HSE06 predicts that monoclinic HgCu2SiSeTe3 in Cm has a calculated minimum direct band gap of 0.815 eV.
r2SCAN+D3(BJ)-ATM gives a sheet of SbAsO3 an electron affinity (EA) of 1.73 eV.